Simulation summary

Calculations on Ca2MgSi6 (calcium magnesium silicide) (No. 164) with r2SCAN yield a ρ_calc of 2.42 g cm⁻³, an energy of cohesion of 3.98 eV/atom and a total density of states (TDOS) at EF of 0.185 per eV per atom. With r2SCAN+rVV10, we obtain for CsCo2S2 (I4/mmm) a ρ_calc of 5.14 g cm⁻³, an energy relative to competing phases of 31 meV/atom, an energy of cohesion of 4.13 eV/atom and a total density of states (TDOS) at EF of 0.43 per eV per atom.